Y at Hf's lattice site in an m-HfO₂(010) stack between TiN(001) electrodes, site 2.8 Å from the electrode's outer plane (interface 1), 7 O neighbours, 9.4×10¹³ /cm²
functional: LAK
remark: one site in one model
Bader charge transfer from defect to electrode, in electrons gained by the electrode: -0.44
Bader charge on Y: 2.26 e

F interstitial in an Pt(111)/amorphous HfO₂/Pt(111) stack, N = 9.9×10¹³ cm⁻², 1.9 Å from the electrode's outermost plane at interface 1
functional: PBEsol
remark: one site in one model; only metastable here
Bader charge transfer from defect to electrode, in electrons gained by the electrode: -0.47
Bader charge on F: -0.75 e

C on O's site in a stack of amorphous Al2O3 between TiN(001) electrodes with 5.2 more O per nm², 2.0 Å from the electrode's outer plane at interface 1, at a site bonded to 2 Al + 1 Ti, 8.6×10¹³ per cm²
functional: r2SCAN
remark: one site in one model
Bader charge transfer from defect to electrode, in electrons gained by the electrode: -0.19
shortest bond length of the C atom, to Ti: 1.9 Å
Bader charge on C: -1.69 e

La on Al's site in a stack of amorphous Al2O3 between Mo(110) electrodes with 6.2 more O per nm², 2.4 Å from the electrode's outer plane at interface 1, at a site bonded to 5 O, 8.9×10¹³ per cm²
functional: PBEsol
remark: one site in one model
Bader charge transfer from defect to electrode, in electrons gained by the electrode: 0.03
Bader charge on La: 1.90 e

an O vacancy in a stack of amorphous HfO2 between Ti3AlC(001) electrodes, 3.8 Å from the electrode's outer plane at interface 1, in the amorphous HfO2, at a site bonded to 4 Hf, 7.2×10¹³ per cm²
functional: r2SCAN
remark: one site in one model
Bader charge transfer from defect to electrode, in electrons gained by the electrode: 0.01
minimum Hf-Hf distance across the vacant site: 3.20 Å

C replacing O in the W(110) / a-HfO₂ / W(110) stack with 6.2 O atoms per nm² in excess, interface 1, 1.0 Å from the electrode's outermost plane, site bonded to 1 Hf and 2 W, 8.8×10¹³ /cm²
functional: HSE06
remark: one site in one model
Bader charge transfer from defect to electrode, in electrons gained by the electrode: -0.46
Bader charge on C: -1.63 e